First-principles data

Compound, Space group, Case, Theory, Remark, Result
a-In–Ga–Zn–O with cation ratio In:Ga:Zn = 3:2:1, -, "O atom (bonded to 2 In and 1 Ga; 2.86 Å from the defect) at an O vacancy holding one H (charge -1; as H on metal; the missing O was bonded to 3 In; nearest metals In at 1.9 Å, In at 2.0 Å, In at 2.4 Å, In at 3.0 Å and Ga at 3.5 Å)", HSE06 on r²SCAN geometries, "such values missed their lab check; a learned potential made the glass; metals trap two of the electrons, and in HSE06 such forms are almost never as stable as charge +1", quadrupole coupling C_Q of ¹⁷O 3.51 MHz
intact Si-O bond near the HfSiO₄/Si interface on the (001) face, -, "0.1 Å into the Si from interface 1, the upper (001) face of Si against HfSiO4, total charge 0, reaction: Si-O + H2 → Si-H + H-O", r²SCAN + harmonic transition-state theory, one path at one site in one model; only H's modes are counted; no tunnelling; not checked against measurements, "kinetic isotope effect on the forward rate, hydrogen over deuterium (at 125 °C) 1.5; kinetic isotope effect on the forward rate, hydrogen over deuterium (at 400 °C) 1.6; kinetic isotope effect on the reverse rate, hydrogen over deuterium (at 125 °C) 3.0; kinetic isotope effect on the reverse rate, hydrogen over deuterium (at 400 °C) 2.0"
Ta on Ir's site in amorphous Ir45Ta55, -, mean over sites, r²SCAN, a learned potential made the glass, Bader charge of Ta 0.85 e; Bader volume of Ta 14.4 Å³; magnetic moment of Ta 0 μB; distance from Ta to its nearest atom 2.58 Å
monoclinic O₂Zr, P2₁/c, "lanthanum–titanium complex (La_Zr–Ti_Zr), charge -2, spin 1/2, about C1 symmetry, nucleus: O with 1 Ti at 2.02 Å and 2 Zr at 2.02 to 2.14 Å, 2.02 Å from the atom with the most spin", r²SCAN on HSE06 geometries, in a test radical the isotropic part was over 25% off the all-electron value, isotropic ¹⁷O hyperfine coupling a 1.59 MHz; axial ¹⁷O hyperfine coupling b (A∥ = a + 2b) -1.65 MHz
Co, P6₃/mmc, "cleavage through a sheet of interstitial He in the (0001) plane, He areal density 4.78 nm⁻², i.e. 1 per 4 in-plane primitive cells, uncharged cell, interlayer spacing 1.98 Å at the cut", GGA-PBEsol, not checked against measurements, "change in the relaxed work of separation per He atom (its segregation energy from the crystal to the new surface, negative if it embrittles) -4.81 eV; relative change in the relaxed work of separation (from the pure crystal's) -72.7 %; relaxed work of separation (both faces together) 1.386 J/m²"
bilayer of α-In2Se3-type Ga2Te3 (fourfold side up) on α-In2Se3-type Ga2Te3 (fourfold side down) in AbBcA CaBbC stacking, -, "atomic planes listed from the bottom, A/B/C for anions and a/b/c for cations", optB86b-vdW, "not checked against measurements; rough, as the gap is nearly or fully closed; a layer's own planes slip at some shifts, so it may keep its form only by symmetry", interlayer shear mode of rigid layers 12.3 cm-1; interlayer breathing mode of rigid layers 21.7 cm-1
amorphous Ga-Zn oxide (Ga:Zn = 1:2), -, "O atom (bonded to 2 Ga and 2 Zn at 1.89 to 2.20 Å), defect-free, quenched sample 5", LAK on r²SCAN geometries, such values missed their lab check; a learned potential made the glass, quadrupole coupling C_Q of ¹⁷O 1.90 MHz
S at the Σ11 (113)[1-10] symmetric tilt grain boundary in fcc Ag, -, "most stable site, one solute atom per 0.70 nm²", r²SCAN, -, shortest S-Ag distance from the solute 2.70 Å; Bader charge of the S solute -0.70 e; Voronoi volume of the S solute 17.9 Å³
non-crystalline InGaZnO₄ formed by cooling at 3 kelvin per picosecond, -, "O atom (bonded to 2 Ga and 1 Zn at 1.86 to 1.96 Å), pristine, quenched model 6", LAK on r²SCAN geometries, such values missed their lab check; a learned potential made the glass, quadrupole coupling C_Q of ¹⁷O 5.38 MHz
vapor-phase ligand metathesis of SiF₄ with SiCl(CH₃)₃ giving SiClF₃ and SiF(CH₃)₃, -, -, PBE0-D3(BJ)//ωB97X-D3(BJ), not checked against measurements, "activation enthalpy at 298 K (from separated reactants, singlet path) 151.7 kJ/mol"
La₂Si₂O₇ in the amorphous state, -, "reaction La-O + HBr → La-Br + H-O of one molecule with one La-O bond, at one 2.41 Å bond chosen for a low-lying TS, where the attacked La has 7 O neighbors and the leaving O has 1 Si and 2 La, at 97° and 121° to the bond", r²SCAN on r²SCAN+rVV10 geometries, the same calculation in r2SCAN+rVV10 missed its lab check on reaction energies; a learned potential made the glass; other bonds change too; the search is unsure in glasses with a metal; the molecule falls apart with no barrier; the attacked bond doesn't fully break, "reaction energy (from the free gas and the empty glass, negative if favourable) -1.01 eV"
a-Si₃N₄ whose surface holds 4.3 F and 4.3 NH per nm², -, "O atom (in C2H3O2; bonded to C, and to Si of the surface) of reacted acetic acid (split into C2H3O2 (on Si) and H (on N)), coverage = 0.86/nm2", HSE06 ΔSCF on r²SCAN+rVV10 geometries, "not checked against measurements; one small patch, and a learned potential made the glass; the surface is metastable, as it has a lower form; other products may be lower", core-level O 1s binding-energy shift (relative to O bonded to C in gaseous AcOH) -0.63 eV
gas-phase dissociation Mo(CO)5(py) → Mo(CO)4(py) + CO, -, py: pyridine, r²SCAN-D4//ωB97X-D3(BJ), not checked against measurements, bond dissociation energy at 0 K 1.67 eV
a Ga dangling bond (backed by two As and one O) near the interface of Al2O3 on cation-terminated In0.5Ga0.5As(001), -, "0.5 Å into the In0.5Ga0.5As from interface 1, the upper cation-terminated (001) face of In0.5Ga0.5As against Al2O3, total charge 0, reaction: Ga• + HF → Ga-F + H", LC-ωPBE, one path at one site in one model; an end point may not be fully relaxed; not checked against measurements, reaction energy from separated reactants to separated products 0.39 eV
gallium vacancy near the heterointerface of pseudomorphic Al₀.₅Ga₀.₅N grown on GaN(0001), -, "1.0-Å depth in GaN relative to interface 1, (0001) (Ga-polar) GaN face adjoining Al₀.₅Ga₀.₅N, bonded to 4 N atoms", HISS, one site in one model; a metastable level in HSE06; the defect moves or rebonds away from this site; a broken-symmetry spin state; the same calculation in HSE06 missed its lab check, transition level above valence band of GaN (+2/+1) 0.26 eV
Cu₂LaSi₂, I4/mmm, -, r²SCAN, not checked against measurements, Fermi surface area summed over both spins 20.1 Å⁻²; mean Fermi velocity 7.83 ×10⁵ m/s; density of states at the Fermi level 0.285 states/(eV atom)
entrance-channel complex for gas-phase formation of Ta(GeH₂Cl)(CH₃)₃Cl from Ta(CH₃)₃Cl₂ and GeH₂ by insertion, -, 2S+1 = 1, PW6B95-D3(BJ)//ωB97X-D3(BJ), not checked against measurements, enthalpy at 298 K relative to the separated reactants -119.7 kJ/mol
Fe on Ga's site with added H near the interface of SiO2 on the polar faces of GaN, -, "3.2 Å into the GaN from interface 1, the Ga face, (0001), of GaN against SiO2", r²SCAN, one site in one model; its depth differs with its charge; this method missed its lab check, N-H bond length (charge state 0) 1.030 Å; harmonic N-H stretch wavenumber (charge state 0) 3316 cm-1; anharmonic N-H stretch wavenumber (charge state 0) 3163 cm-1; harmonic N-D stretch wavenumber (charge state 0) 2423 cm-1; anharmonic N-D stretch wavenumber (charge state 0) 2341 cm-1
"InN(0001)-(2×2)-In_ad, clean surface", -, "neutral Sc atom on In's site, 1.30 nm² surface cell", rev-vdW-DF2//r²SCAN+rVV10, r2SCAN+rVV10 missed its lab check, segregation energy from the fifth atomic layer to an adatom's place (negative if favourable) 3.41 eV; segregation energy from the fifth atomic layer to the top atomic layer (a site that bears an adatom) (negative if favourable) 0.41 eV; segregation energy from the fifth atomic layer to the top atomic layer (a threefold site) (negative if favourable) 0.27 eV; segregation energy from the fifth atomic layer to the third atomic layer (negative if favourable) -0.20 eV
an extra Na atom in amorphous GeS2, -, Fermi level at mid-gap, r²SCAN+rVV10 on r²SCAN geometries, "not checked against measurements; a learned potential made the glass; the cell was lower at charge 0, which isn't counted; the guest binds to a flaw of the glass in some cells", most stable charge state 1 e
GaSb(110) surface without adsorbates, -, "reaction AsH2C(CH3)3(g) → AsH2* + C(CH3)3* (dissociative adsorption; AsH2 goes to the Ga atom and C(CH3)3 to the Sb atom) at two bonded surface atoms (bare Ga and bare Sb), 1.58 nm² surface cell", HSE06-D3(BJ)//r²SCAN+rVV10, not checked against measurements, adsorption energy before reaction (negative if bound) -1.25 eV; reaction energy (from the separated reactants to the product) -1.29 eV
bare Al(111), -, "band of the antisymmetric C-H stretch of CH3 bonded to N (2 modes per cell) at the reacting site after the step SiMe3(NMe2) → SiMe3* + NMe2*, 1.1 nm² cell", GGA-PBEsol, such values missed their lab check in r2SCAN+rVV10; the product may have lower forms, harmonic wavenumber (intensity-weighted mean) 2946 cm-1
clean copper (110) surface, -, "ordered monolayer of the carboxylic acid C7H6O2 (R-COOH → RCOO* + ½ H2, R = phenyl), grafting density 4.46 molecules/nm², 2 per simulation cell", rev-vdW-DF2, this kind of calculation missed its lab check, "monolayer thickness (from the uncoated surface's top atom to the molecules', not counting H) 6.5 Å"
"Si–O bond scission in Si(OSiH₃)(OH)₂-OSiH₃, a molecular model of SiO₂, via acidic hydrolysis with H₃O⁺ in water", -, "plus 6 explicit H2O, etchant conc. 1 M, proceeding associatively", LC-ωPBE-D3(BJ)/SMD//B3LYP-D4, "this method missed its lab check; probably too high, as the hydronium must stay beside the bond", "Gibbs energy of the reactant complex relative to the separated reactants (25 °C) 21.8 kJ/mol; Gibbs energy of the first intermediate relative to the separated reactants (adduct, 25 °C) 70.1 kJ/mol; Gibbs energy of the second transition state relative to the separated reactants (H transfer, 25 °C) 79.6 kJ/mol; Gibbs energy of the second intermediate relative to the separated reactants (adduct, 25 °C) 79.7 kJ/mol; Gibbs energy of the product complex relative to the separated reactants (25 °C) 38.3 kJ/mol"